Q: What does r2SCAN+rVV10 give for a sheet of Ga4SeS3 (Cm) (2 layers)?
A: The directionally averaged hole effective mass (harmonic mean) is 3.833 mₑ.

Task: estimate the DFT (LDA) result for Al5InP3As3 (Cm).
Answer: directionally averaged hole effective mass (harmonic mean) 0.238 mₑ

Task: estimate the revPBE+D3(BJ) result for Mg4ZnO5 (I4/mmm).
Answer: directionally averaged hole effective mass (harmonic mean) 0.858 mₑ

Task: estimate the DFT (LDA) result for AlSe (C2/m).
Answer: directionally averaged hole effective mass (harmonic mean) 0.436 mₑ

Task: estimate the DFT-PBE result for Ca₂TiSnO₆ (I4/m, #87) (remark: doubtful).
Answer: directionally averaged hole effective mass (harmonic mean) 2.195 mₑ

Task: estimate the DFT-PBE result for Sc4InN5 (I4/m).
Answer: directionally averaged hole effective mass (harmonic mean) 0.432 mₑ, Voigt–Reuss–Hill shear modulus 131.6 GPa, polycrystalline Young's modulus (Hill) 320.6 GPa, second-order elastic constant C11 346.7 GPa and second-order elastic constant C12 104.4 GPa

Task: estimate the DFT-PBEsol result for Be2CdZnTe3Se (Cm).
Answer: directionally averaged hole effective mass (harmonic mean) 0.252 mₑ, Voigt–Reuss–Hill shear modulus 28.16 GPa, polycrystalline Young's modulus (Hill) 72.24 GPa, ω_max(Γ) of the simulation cell 494.1 cm-1 and E_mix (ref. Be₂CdZnTe₄ and Be₂CdZnSe₄, both Cm) -5.803 meV per atom

Q: What does optB86b-vdW give for GeSb₂Se₄ (R3m, #160) (remark: doubtful: the gap is so narrow that the bands may be inverted)?
A: The directionally averaged hole effective mass (harmonic mean) is 0.139 mₑ.

Task: estimate the r2SCAN+rVV10 result for a sheet of In5GaTe2Se4 (Cm) (2 layers).
Answer: directionally averaged hole effective mass (harmonic mean) 1.440 mₑ

Task: estimate the DFT-PBE result for Mg₃Sn₂PbS₃Se₃ (Cm, #8).
Answer: directionally averaged hole effective mass (harmonic mean) 0.281 mₑ and E_mix (ref. MgPbSSe and MgSnSSe, both R3m) 0.413 meV per atom

Q: What does PBE+D3 give for Mg₂ZnCl₆ (C2/m, #12) (remark: doubtful)?
A: The directionally averaged hole effective mass (harmonic mean) is 2.286 mₑ.

Task: estimate the DFT-PBE result for ScZnInO₄ (R3m, #160).
Answer: directionally averaged hole effective mass (harmonic mean) 2.043 mₑ